First-principles data

Q: What does RPBE give for O impurity at the bcc-W Σ19(116)[1-10] STGB (one solute atom per 0.62 nm²) (remark: the same calculation in r2SCAN missed its lab check)?
A: The solute binding energy at the most stable site relative to an interstitial site in bulk W, negative if bound is -3.33 eV.

Task: estimate the rev-vdW-DF2 result for the band of the symmetric C-H stretch of CH2 bonded to two C (one mode per cell) at the reacting site after the step Ru(chd)(CO)3 → Ru(chd)(CO)2* + CO (chd = 1,3-cyclohexadiene) on SiO2(101) (α-cristobalite, 4.9 single silanols/nm²) (1.6 nm² cell) (remark: such values missed their lab check in r2SCAN+rVV10; the product may have lower forms).
Answer: harmonic vibrational frequency 2918 cm⁻¹

Task: estimate the r2SCAN on HSE06 geometries result for the F-Al pair (F_C–Al_Si) in 4H-silicon carbide (4H polytype, charge +1, spin 1/2, on the hexagonal site of Si and the quasi-cubic site of C, about Cs symmetry, nucleus: Al with 3 C at 1.93 to 1.95 Å and 1 F at 1.95 Å, part of the defect, 3.43 Å from the atom with the most spin) (remark: this charge is never the stable one).
Answer: aluminum-27 nuclear quadrupole coupling eQV_zz/h 26.6 MHz and Voronoi spin population of the atom 0.020 electrons

Task: estimate the HSE06 on r2SCAN geometries result for an O atom (bonded to 4 Zn; 3.04 Å from the defect) at an O vacancy holding one H (charge -1; as H on metal; the missing O was bonded to 4 Zn; nearest metals Zn at 1.6 Å, Zn at 1.7 Å, Zn at 1.7 Å, Zn at 2.2 Å and Zn at 3.5 Å) in amorphous Ga-Zn-O with Ga:Zn = 1:5 (remark: such values missed their lab check; a learned potential made the glass; metals trap two of the electrons, and in HSE06 such forms are almost never as stable as charge +1).
Answer: C_Q(¹⁷O) -1.98 MHz

Task: estimate the optB88-vdW on rev-vdW-DF2 geometries result for an ordered monolayer of the carboxylic acid C7H5F9O2 (R-COOH → RCOO* + H*, R = 1H,1H,2H,2H-perfluorohexyl, H* on a surface anion) on bare (-111)-oriented monoclinic HfO2 surface (remark: this kind of calculation missed its lab check).
Answer: grafting density σ with the lower energy per molecule (tested at 2.29 and 3.44) 2.29 molecules/nm²

Q: What does r2SCAN+rVV10 on rescaled PBEsol geometries give for a foreign Mo atom on the (111) crystal face of iridium in Fm-3m (unreconstructed, with the B step (close-packed, with a triangular microfacet), on the vicinal (332) surface with terraces 12.5 Å wide, one Mo per 8.1 Å of step, with Mo attached to the step as an adatom)?
A: The μ(Mo) is 0.0 μ_B.

Task: estimate the ωB97X-D3(BJ) result for an intermediate of the gas-phase ligand exchange PtH(CH3)2Cp + AlH3 → PtH2(CH3)Cp + AlH2(CH3) (singlet, with both the old and the new bonds).
Answer: scissile Pt–C bond distance 2.30 Å, Pt-C MBO (bond broken on reaction) 0.40, scissile Al–H bond distance 1.83 Å, Al-H MBO (bond broken on reaction) 0.32, r(Pt–H) for the bond made in the reaction 1.65 Å and MBO of the Pt–H bond that forms in the reaction 0.54

Q: What does DD-PBE0 on HSE06 geometries give for the vacancy-Ag pair (V_Zn–Ag_Zn) in B4 zinc oxide (charge 0, spin 1/2, about Cs symmetry, nucleus: O with 4 Zn at 1.98 Å, 2.98 Å from the atom with the most spin) (remark: the sign means little, as η is near 1)?
A: The e²qQ/h for ¹⁷O is -0.47 MHz.

Task: estimate the HSE06 result for a substitutional Cu impurity (Cu_Ge) in diamond-cubic germanium (at the measured lattice, charge -2, spin 1/2, about Cs symmetry, nucleus: Cu with 4 Ge at 2.30 to 2.35 Å, part of the defect, 2.35 Å from the atom with the most spin) (remark: transition-metal guests' couplings missed their lab check; probably depends on the cell's size; sensitive to the k-mesh; much of the isotropic part may be the PAW potential's error; rough, as it's sensitive to the k-mesh; the orbital term is left out, and may be large).
Answer: principal value of A(⁶³Cu) closest to zero -65.1 MHz, ⁶³Cu hyperfine A-tensor eigenvalue with the second-largest absolute value 67.0 MHz, largest-magnitude principal value of the ⁶³Cu hyperfine tensor -119 MHz and core-polarization contribution to the isotropic hyperfine coupling constant of ⁶³Cu -20.7 MHz

Q: What does r2SCAN+rVV10 give for a bilayer of BiTeI (I-Bi-Te from the bottom) on BiTeI (Te-Bi-I from the bottom) sliding from AbC AcB to AbC BaC stacking (sites lettered from the bottom, anions in capitals) (remark: this method missed its lab check)?
A: The shear domain wall width (Frenkel-Kontorova model) is 3.33 nm.

Q: What does r2SCAN+rVV10 give for the band of the antisymmetric Si-C stretch of CH3 bonded to Si (mixed with the rock of CH3 bonded to Si; 2 modes per cell) at the reacting site after the step SiMe3(NMe2) → SiMe3* + NMe2* on adsorbate-free Al(111) (1.1 nm² cell) (remark: such values missed their lab check in r2SCAN+rVV10; the product may have lower forms)?
A: The ν̃_harm of the band's lowest-wavenumber component is 666 cm⁻¹ and the harmonic wavenumber of the highest mode in the band is 682 cm⁻¹.

Task: estimate the rev-vdW-DF2 result for an ordered monolayer of the phosphonic acid C11H23O3P (R-PO(OH)2 → RPO3H* + H*, R = undec-10-enyl, H* on a surface anion) on bare (10-10) surface of GaN (3.04 molecules per nm², 1 per cell) (remark: this kind of calculation missed its lab check; protons moved, so the layer isn't quite the equation's product).
Answer: monolayer thickness d between the uppermost atoms of the uncoated substrate and of the molecules, neglecting H 10.5 Å

Q: What does LAK on r2SCAN geometries give for an O atom (bonded to 1 In and 3 Zn; 2.90 Å from the defect) at an O vacancy with one H 2.7 Å away (charge -1; as H on metal; the missing O was bonded to 1 In and 3 Zn; the metals nearest to the vacant site are Zn at 1.6 Å, Zn at 1.8 Å, In at 2.0 Å, Zn at 2.2 Å and Zn at 3.1 Å) in amorphous multicomponent oxide with In, Ga and Zn cations in a mole ratio of 5:1:6 (remark: such values missed their lab check; a learned potential made the glass; it may ionize in a larger cell; metals trap two of the electrons, and in HSE06 such forms are almost never as stable as charge +1)?
A: The C_Q(¹⁷O) is -2.73 MHz.

Task: estimate the r2SCAN+rVV10 result for the band of the symmetric N-C stretch of CH3 bonded to N (2 modes per cell) at the reacting site before the step N-Hf(NH2)(NMe2)2* + NH3 → N-Hf(NH2)2(NMe2)* + HNMe2 (earlier: Hf(NMe2)4 binds at N-H and loses NMe2 as HNMe2, then NH3 replaces the grafted group's NMe2 with NH2, releasing HNMe2) on β-Si3N4(0001) with 6.0 NH2 and 6.0 NH per nm² (1.5 nm² cell).
Answer: mean bond length ⟨r⟩ of the stretching bonds 1.446 Å, Cartesian interatomic force constant along the bond 20.3 eV/Å² and weight of the assigned motion in the band 68 %

Q: What does optB88-vdW//rev-vdW-DF2 give for SiBrCH3 adsorbed on the Si-terminated Mo5Si3(110) surface (remark: the same calculation in rev-vdW-DF2 missed its lab check)?
A: The energy of formation from CH4(g), SiH4(g), HBr(g) and H2(g) is -1.75 eV.

Task: estimate the harmonic transition-state theory on r2SCAN+rVV10//rev-vdW-DF2 result for the reaction Hf(CH3O)(MeCp)2(NH)* → Hf(CH3O)(MeCp)2N* + H* on Hf/N-terminated HfN(100) (remark: the same calculation in rev-vdW-DF2 missed its lab check on barriers).
Answer: log10 of the forward rate constant in s⁻¹ at 200 °C -2.7, log10 of the forward rate constant in s⁻¹ at 300 °C -0.1, log10 of the forward rate constant in s⁻¹ at 400 °C 1.8 and log10 of the backward rate constant in site⁻¹ s⁻¹ at 300 °C and unit coverages -3.3

Task: estimate the r²SCAN result for an O atom (bonded to 3 Ga; 2.68 Å from the defect) at interstitial H (charge +1; as a hydroxyl; nearest metals Ga at 2.4 Å, Zn at 2.5 Å, Zn at 2.5 Å, Ga at 2.6 Å and Ga at 2.8 Å) in amorphous Ga-Zn-O with Ga:Zn = 5:1 (remark: not checked against measurements; a learned potential made the glass; without the cell's charged background, about 0.2 eV higher per unit of positive charge; with the core hole its sign may differ).
Answer: O 1s XPS binding energy shift (initial-state approximation) referenced to the mean of all O sites in the defect-free film 0.09 eV and O 1s BE shift (initial state only, same atom, defective minus pristine) 0.21 eV

Q: What does r²SCAN give for an O atom (neighbours Ga at 1.88 Å (which has 4 O), Zn at 1.95 Å (4 O), In at 2.24 Å (5 O); 3.81 Å from the defect) at an O vacancy holding one H (charge -1; as H on metal; the missing O was bonded to 4 In; nearest metals In at 1.9 Å, In at 2.1 Å, In at 2.4 Å, In at 2.9 Å and Ga at 3.5 Å) in amorphous In-Ga-Zn oxide (In:Ga:Zn = 3:2:1) (remark: such values missed their lab check; a learned potential made the glass; it may ionize in a larger cell; metals trap two of the electrons, and in HSE06 such forms are almost never as stable as charge +1)?
A: The C_Q(¹⁷O) is 5.65 MHz and the asymmetry parameter η of the electric field gradient tensor is 0.70.

Q: What does RPBE//rev-vdW-DF2 give for the reaction AlH(CH3)2* → AlH(CH3)* + CH3* on Al-terminated Al3Ta(110) precovered with 17.2 Al per nm² (1.4 nm² cell) (remark: this method puts whole depositions too far uphill; the surface itself rearranges)?
A: The ΔE of reaction with adsorbates at infinite separation is 0.19 eV.

Task: estimate the HSE06 result for W on the Si site near the interface of SiO2 on Si3N4 (1.2 Å into the amorphous SiO2 from interface 2, at a site bonded to 1 N + 3 O) (remark: one site in one model; a metastable level; includes a wider rearrangement of the stack; this method missed its lab check).
Answer: ε(0/-1) − E_VBM, a-Si3N4 3.52 eV, energy from the 0/-1 transition level up to the amorphous Si3N4 CBM 0.92 eV, ε(0/-1) − E_VBM, a-SiO2 5.86 eV and energy from the 0/-1 transition level up to the amorphous SiO2 CBM 1.62 eV

Task: estimate the r2SCAN+rVV10 result for a Mo atom (in F4Mo; bonded to 4 F, and to 2 O of the surface) of reacted MoF6 (split into F4Mo (on Ga and O) and 2 × F (on Ga)) on clean (010) surface of β-Ga2O3 (coverage 0.73 per nm²) (remark: the surface is metastable, as it has a lower form; other products may be lower).
Answer: min. Mo-F bond distance 1.82 Å, longest Mo–F bond length 2.15 Å, length of the shortest bond from molybdenum to surface oxygen 1.75 Å, longest Mo–O bond length to the surface 1.81 Å and z − z(top heavy atom of the adsorbate-free surface) 1.5 Å

Q: What does PBE0-D3(BJ) on r2SCAN+rVV10 geometries give for the reaction Si-O + CH3OH → Si-OCH3 + H-O of one molecule with one Si-O bond in amorphous SiOCN network in which 11% of the atoms are hydrogen (simulation cell Si40O40N18C10H14) (at one 1.62 Å bond picked as typical, with the attacked Si bonded to 2 O and 2 N, and the leaving O to 2 Si at an angle of 130° to the bond) (remark: not checked against measurements; the glass is a bond-switching model)?
A: The energy of the unreacted molecule adjacent to the bond vs. the isolated molecule and guest-free glass is -0.18 eV.

Task: estimate the GGA-PBEsol result for the band of the rock of CH3 bonded to three Ru (the lower in wavenumber of 2 such; one mode per cell) at the reacting site after the step AlMe2(OiPr) → AlMe(OiPr)* + Me* on bare Ru(0001) (1.0 nm² cell) (remark: such values missed their lab check in r2SCAN+rVV10; the product may have lower forms).
Answer: harmonic vibrational frequency 414 cm⁻¹

Q: What does BEEF-vdW on rev-vdW-DF2 geometries give for an ordered monolayer of the alcohol C18H38O (R-OH → RO* + ½ H2, R = octadecyl) on bare Co(0001) (4.76 molecules per nm², 1 per cell) (remark: not checked against measurements; uncertain by about 0.2 μB)?
A: The spin moment change Δms of the FM slab on coating is 0.1 μB per molecule.